Calculations on tetragonal Zr$_{2}$O$_{3}$ (zirconium sesquioxide) (P$\bar{4}$m2, #115) with r²SCAN yield a shear modulus of 128 GPa and a Young's modulus of 327 GPa.
With r²SCANh, we obtain for monoclinic Cs$_{11}$La$_{13}$N$_{2}$Se$_{3}$S$_{20}$ (Pm, #6) a calculated band gap of 2.1 eV.
With r²SCAN, we obtain for tetragonal NiIr$_{3}$ (I4/mmm, #139) a largest atomic moment of 0.75 μB, a magnetisation of 0.28 T, a size of the spin polarisation at Fermi level of 20 % and a lead of parallel spins over the best other order of 16 meV per magnetic atom.
Calculations on the (1 0 0) orthorhombic TiRu$_{4}$Ga$_{5}$ surface (Cmmm, #65) with r²SCAN yield a work function of 3.5 eV.